Task: estimate the hybrid DFT (HSE06) result for Al on In's site in bixbyite In2O3 (Ia-3) (on the In site with 6 O neighbours at a mean 2.19 Å, net spin 1 μB at charge +1 and 0 μB at charge 0, in a metastable form at charge 0) (remark: the host also self-traps holes; from an extrapolated curve; such barriers missed their lab check, and real ones can be far lower).
Answer: ΔE_b for hole capture, q = 0 (classical, from potential energy curves along the configuration coordinate) 0.04 eV and Marcus barrier for hole capture in charge state 0 0.08 eV